Calculated properties

formula, space group, system, theory, remark, result
IrCo5Ni4, "P3m1, no. 156", -, r2SCAN meta-GGA, doubtful: it includes the strain energy of another functional's geometry, formation energy 0.05 eV/atom
TiMnCo6, P4/mmm, +0.5% biaxial strain in the (001) plane, DFT (PBEsol), -, calculated band gap 0.00 eV
SrAuTeF, P4/nmm, -, PBEsol+D3, -, formation energy -1.88 eV/atom
Pt4AgPdSi2, "Cm, no. 8", -, OFR2, doubtful: it includes the strain energy of another functional's geometry, formation energy -0.40 eV/atom
Mn3PtNi2, "Pmma, no. 51", -, DFT (PBEsol), -, density 10.35 g/cm³; mean distance to the nearest neighbour 2.508 Å; lattice constant a 3.983 Å; lattice constant b 3.253 Å; lattice constant c 11.82 Å; mean distance from the Mn site to its 12 nearest neighbours 2.643 Å
NbPd6Cu, "Amm2, no. 38", +3% equibiaxial strain in (010), r2SCAN meta-GGA, -, lattice constant a 7.973 Å; lattice constant b 5.401 Å; lattice constant c 17.06 Å; density 10.78 g/cm³; mean distance to the nearest neighbour 2.700 Å; shortest distance from Pd to its first shell of neighbours 2.695 Å
Ag4SiGeS6, "P1, no. 1", "ε = +2% along [100], all other strain components zero", DFT (PBEsol), -, "hole mass (harmonic mean over directions) 0.426 m_e; energy relative to the unstrained cell 2.173 meV/atom; uniaxial stress, positive in tension 1.754 GPa"
Co2Ag2CuRu, "C2/m, no. 12", -, HSE06 hybrid DFT, doubtful: it includes the strain energy of another functional's geometry, formation energy 0.28 eV/atom